Computed values

## 3C-SiC [F-43m], temperature: 300
PBEsol results
lattice thermal conductivity in its best direction at 300 K by the Boltzmann equation in PBEsol: 477.27 W/(m K)
mean lattice thermal conductivity with one isotope of each element at 300 K by the Boltzmann equation in PBEsol: 555.85 W/(m K)
share of the heat-carrying phonons' scattering that is by four-phonon collisions at 300 K by the Boltzmann equation in PBEsol: 2 %
free path beyond which half of the heat is carried at 300 K by the Boltzmann equation in PBEsol: 531.4 nm
lattice thermal conductivity along a at 300 K by the Boltzmann equation in PBEsol: 477.27 W/(m K)
lattice thermal conductivity along b at 300 K by the Boltzmann equation in PBEsol: 477.27 W/(m K)
experiment: thermal conductivity = 4.9 W/(cm K) (β)

## LiTh3AsO5 [P4/nmm], temperature: 300
PBEsol results
lattice thermal conductivity in its best direction at 300 K by the Boltzmann equation in PBEsol: 11.11 W/(m K)
mean lattice thermal conductivity with one isotope of each element at 300 K by the Boltzmann equation in PBEsol: 8.69 W/(m K)
share of the heat-carrying phonons' scattering that is by four-phonon collisions at 300 K by the Boltzmann equation in PBEsol: 5 %
free path beyond which half of the heat is carried at 300 K by the Boltzmann equation in PBEsol: 23.3 nm